Calculated properties

Within r2SCAN meta-GGA, Al3PdRh2Zr2Hf (Amm2) is found to have an electrons per atom (filled shells, Pd 4d) of 9.3, a band centre from the Fermi level (filled shells, Pd 4d) of -4.25 eV, an electrons per atom (filled shells, Al 3p) of 2.3 and a band centre from the Fermi level (filled shells, Al 3p) of -2.91 eV. Within r2SCAN meta-GGA, Y2CoAu (P4/mmm) is found to have an electrons per atom (filled shells, Y 4d) of 2.2, a band centre from the Fermi level (filled shells, Y 4d) of -2.06 eV, an electrons per atom (filled shells, Co 3d) of 7.8, a band centre from the Fermi level (filled shells, Co 3d) of -1.93 eV, an electrons per atom (filled shells, Au 5d) of 9.6 and a band centre from the Fermi level (filled shells, Au 5d) of -5.06 eV. SnZn3Pd4Ba2 (P-4m2) was studied in r2SCAN meta-GGA, where its electrons per atom (filled shells, Sn 5s) equals 1.6, its band centre from the Fermi level (filled shells, Sn 5s) equals -7.33 eV, its electrons per atom (filled shells, Sn 5p) equals 3.1 and its band centre from the Fermi level (filled shells, Sn 5p) equals -2.82 eV. Within r²SCAN+rVV10, AlHgNaCl6 (C2) is found to have an electrons per atom (filled shells, Hg 5d) of 9.9, a band centre from the valence band top (filled shells, Hg 5d) of -5.17 eV, an electrons per atom (filled shells, Al 3p) of 1.5, an electrons per atom (filled shells, Cl 3p) of 5.5 and a band centre from the valence band top (filled shells, Cl 3p) of -1.42 eV. Within r2SCAN meta-GGA, GaCu2Y3 (P-3m1) is found to have an electrons per atom (filled shells, Ga 4p) of 2.6 and a band centre from the Fermi level (filled shells, Ga 4p) of -1.89 eV. Within r2SCAN meta-GGA, CoCa3N3 (P6_3/m) is found to have an electrons per atom (filled shells, Co 3d) of 7.2, a band centre from the valence band top (filled shells, Co 3d) of -3.54 eV, an electrons per atom (filled shells, N 2p) of 4.6 and a band centre from the valence band top (filled shells, N 2p) of -2.42 eV. Within r2SCAN meta-GGA, SnCu2Zr2 (P4/mbm) is found to have an electrons per atom (filled shells, Sn 5p) of 3.3 and a band centre from the Fermi level (filled shells, Sn 5p) of -3.26 eV. SnTiCu2 (Pmmn) was studied in r2SCAN meta-GGA, where its electrons per atom (filled shells, Sn 5p) equals 3.4 and its band centre from the Fermi level (filled shells, Sn 5p) equals -3.56 eV. Within r2SCAN meta-GGA, InPt9Mg2 (P4/mmm) is found to have an electrons per atom (filled shells, Pt 5d) of 9.0, a band centre from the Fermi level (filled shells, Pt 5d) of -3.25 eV, an electrons per atom (filled shells, In 5s) of 1.2, a band centre from the Fermi level (filled shells, In 5s) of -6.25 eV, an electrons per atom (filled shells, In 5p) of 2.1 and a band centre from the Fermi level (filled shells, In 5p) of -4.73 eV. Within r2SCAN meta-GGA, CsLiSO3·2H2O (Cm) is found to have an electrons per atom (filled shells, O 2p) of 5.0 and a band centre from the valence band top (filled shells, O 2p) of -3.84 eV. Within r2SCAN meta-GGA, HgKP3O9 (P2_12_12_1) is found to have an electrons per atom (filled shells, O 2p) of 5.0 and a band centre from the valence band top (filled shells, O 2p) of -2.89 eV. Within r2SCAN meta-GGA, PdRh3Sc4 (P4/mmm) is found to have an electrons per atom (filled shells, Sc 3d) of 1.8, a band centre from the Fermi level (filled shells, Sc 3d) of -2.72 eV, an electrons per atom (filled shells, Rh 4d) of 8.4, a band centre from the Fermi level (filled shells, Rh 4d) of -2.98 eV, an electrons per atom (filled shells, Pd 4d) of 9.3 and a band centre from the Fermi level (filled shells, Pd 4d) of -3.78 eV.